Simulation summary

According to MACE-MPA-0+D3(BJ) (machine-learned potential), Cd4SnS5 [Imm2] (remark: without LO-TO splitting) has a highest Γ-point phonon frequency of 279 cm-1.